Computed values

DD-r²SCANH gives MgZn3S2Te2 (space group Pm) a computed largest spacing between adjacent energy levels near the Fermi level of 2.082 eV and a computed highest occupied to lowest unoccupied eigenvalue gap of 2.082 eV.
DFT-LDA predicts that Cu on the Ag site (Cu_Ag) in Mg13Ag2 (space group P-1) (1 in every 6 substituted) has a DOS within ~0.4 eV of E_F of 0.359 states/eV per atom.
HISS gives neutral In on the N site (In_N) in Mg6In2N (space group Fm-3m) (periodic cell with 72 atoms) a DOS within ~0.4 eV of E_F of 0.333 states/eV per atom.
HSE06 hybrid DFT predicts that Sc4CNS2 (space group P2/m) has a computed VBM–CBM gap of 0.0 eV.
r²SCAN+rVV10 predicts that As on the Te site (As_Te) in RbK2TeH (space group P4/mmm) (1 in every 8 substituted) has a total magnetic moment per cell of 1 Bohr magnetons and a max. atomic spin moment m_s of 0.749 Bohr magnetons.
HSE06 hybrid DFT predicts that the (111) surface of L12 TiAl3 (space group Pm-3m) (4.6 Å film) (remark: doubtful) has a computed minimum vertical band gap of 0.531 eV.
HSE06 hybrid DFT predicts that neutral Ni on the Cd site (Ni_Cd) in LuNi4Cd (space group F-43m) (periodic cell with 24 atoms) has a DOS within ~0.4 eV of E_F of 0.531 states/eV per atom.
TM gives the (001) face of HfB12 (hafnium dodecaboride) (space group Fm-3m) (11.0 Å thick) a workfunction of 5.2 eV.